- TaNbB2 (Pmn21): r2SCAN net magnetization 0.00 Bohr magnetons per atom
- K2Na6Mg7ZnH24 (R-3, #148): r2SCAN net magnetization 0.00 Bohr magnetons per atom